formula; space group; method; result
Au4BP; P4/mmm; PBEsol; min. optical phonon freq. at Γ (imag. as negative) -54.01 cm-1
Ca5AsP7; Cm; rev-vdW-DF2; computed bandgap 1.1 eV